DFT results

| compound | case | theory | remark | strain energy relative to the stress-free cell [meV per formula unit] | mean in-plane stress (positive if tensile) [GPa] |
|---|---|---|---|---|---|
| TiO$_{2}$ with a rutile-type crystal structure | (100) film at -3% biaxial strain, space group Pnnm | LDA | not checked against measurements | 54.1 | -9.7 |